* GeTi2O6 (C222), cell parameters taken from GeHf2O6: DFT-PBE average electron effective mass 1.37 m_0
* Al2CS (R3m), (0001)-plane biaxial strain: -3.6%, cell clamped out of plane: r2SCAN+D3(BJ) average electron effective mass 0.32 m_0
* potassium lanthanum tin oxide (KLaSn2O6) (P4/mmm): vdW-DF-cx average electron effective mass 0.19 m_0
* Na2LiS3 (Amm2), +1% biaxial strain in the (001) plane: DFT-PBE average electron effective mass 0.35 m_0
* HfGeSi2O8 (I-4m2), -3% biaxial strain in the (001) plane: DFT-PBEsol average electron effective mass 0.37 m_0
* zinc gallium aluminum oxide (Zn2GaAl3O8) (Cm): PBEsol+D3(BJ) average electron effective mass 0.29 m_0
* Zn3CdS2Te2 (Cmm2), uniaxial [001] strain of +1.5%: AM05 average electron effective mass 0.11 m_0
* gallium aluminum nitride (Ga4AlN5) (R3m): optB88-vdW average electron effective mass 0.17 m_0
* yttrium indium nitride (Y3In5N8) (Cmm2), (001) biaxial strain, ε = -1.2%: DFT (LDA) average electron effective mass 0.19 m_0
* In2Ga3AlAs6 (P1), -1.2% biaxial strain in the (001) plane: DFT-PBEsol (remark: doubtful: it relaxed to a cell whose proportions differ from the given one's by over 8%) average electron effective mass 0.03 m_0
* hafnium tin oxide (HfSnO4) (Pmn21), pressurized to 20 GPa: DFT (LDA) average electron effective mass 0.41 m_0
* gallium cadmium tin oxide (Ga2Cd3SnO8) (Cm): DFT (r2SCAN) average electron effective mass 0.19 m_0
* gallium aluminum arsenide (Ga2AlAs3) (P3m1), (0001) biaxial strain, ε = -2.25%: DFT-PBEsol average electron effective mass 0.06 m_0
* tungsten molybdenum sulfide (WMo3S8) (Imm2), (010)-plane biaxial strain: +1%, cell clamped out of plane: GFN1-xTB (tight binding) (remark: doubtful: it relaxed to a cell whose proportions differ from the given one's by over 8%) average electron effective mass 0.80 m_0
* GaInPAs (P-4m2), (001)-plane biaxial strain: +1.5%, cell clamped out of plane: LAK average electron effective mass 0.06 m_0
* Al4P3As (P-4m2), (001) biaxial strain, ε = +2.25%: LDA+SOC average electron effective mass 0.35 m_0